DFT results

We ran r²SCAN on BaHSeI (space group P6<sub>3</sub>mc) and found that its formation energy from the elements is -1.4 eV atom⁻¹. When Hf<sub>4</sub>N (space group Cmce) is calculated with GAM (remark: doubtful: it includes the strain energy of another functional's geometry), the formation energy from the elements is -0.5 eV atom⁻¹. We ran r²SCAN+D4 on MgLuCu<sub>2</sub> (space group P4/mmm) and found that its formation energy from the elements is -0.1 eV atom⁻¹. When SnWSSe<sub>3</sub> (space group Pm) is calculated with r²SCAN (remark: doubtful: it includes the strain energy of another functional's geometry), the formation energy from the elements is -0.4 eV atom⁻¹. We ran PET-MAD-S 1.6+D3(BJ) (machine-learned potential) on RbCuF<sub>6</sub> (space group R-3) and found that its formation energy from the elements is -1.7 eV atom⁻¹. When Ti<sub>2</sub>Pt<sub>2</sub>S<sub>3</sub>Se<sub>5</sub> (space group Pm) is calculated with TM (remark: doubtful: it includes the strain energy of another functional's geometry), the formation energy from the elements is -0.8 eV atom⁻¹. We ran GGA-PBEsol on Sr<sub>3</sub>C (space group Cmme) and found that its formation energy from the elements is 0.5 eV atom⁻¹. When MnZn (space group P4/mmm) is calculated with TPSS, the formation energy from the elements is 0.0 eV atom⁻¹.